* Ta [Im-3m], ledge along [001] on the (110)-oriented surface, no reconstruction, monolayer-high: RPBE on rescaled PBEsol geometries (remark: the same calculation in r2SCAN+rVV10 missed its lab check) step formation energy per length (extrapolated to an isolated step from terraces 4.6 to 13.9 Å wide) 114.2 meV/Å
* NiAl [Pm-3m], step running parallel to [010] on Al-terminated (100) terraces, no reconstruction, monolayer-high: RPBE on rescaled PBEsol geometries (remark: the same calculation in r2SCAN+rVV10 missed its lab check; not converged with the slab's thickness or the k-mesh; the unreconstructed terrace may be unstable against steps) step formation energy per length (extrapolated to an isolated step from terraces 5.7 to 14.3 Å wide) -32.7 meV/Å
* Al [Fm-3m], step along [011] on the (100) surface, unreconstructed, one layer high: PBEsol (remark: the same calculation in r2SCAN+rVV10 missed its lab check; not converged with the slab's thickness or the k-mesh) step formation energy per length (extrapolated to an isolated step from terraces 4.3 to 15.6 Å wide) 43.6 meV/Å
* Cu [Fm-3m], step along [1-10] on the (110) surface, unreconstructed, one layer high: LDA on rescaled PBEsol geometries (remark: the same calculation in r2SCAN+rVV10 missed its lab check; not converged with the slab's thickness or the k-mesh) step formation energy per length (extrapolated to an isolated step from terraces 5.4 to 16.1 Å wide) 1.8 meV/Å